{"compound": "perovskite CaTiO3 with 2 N for O and 1 O vacancy in 8 formula units", "system": "lowest arrangement found, stress-free, space group P1, pseudocubic axes a ≤ b ≤ c", "method": "LDA", "remark": "the same calculation in PBEsol on the r2SCAN+rVV10 structure missed its lab check", "optical permittivity along a": 6.52, "optical permittivity along b": 6.23, "optical permittivity along c": 6.27}
{"compound": "(111)-oriented CoSi2 with a bare surface ending in the atomic planes Si, Co, Si", "system": "surface Co atom (bonded to 7 Si, and to S of the adsorbate; 0.3 Å below the adsorbate-free surface's top heavy atom) beside intact adsorbed MeSH, surface coverage 0.91 nm⁻²", "method": "PBEsol ΔSCF on r2SCAN+rVV10 geometries", "remark": "its lab check passed, but had no case like this", "core-level Co 2p3/2 binding-energy shift (relative to the substrate's own line) [eV]": -0.13}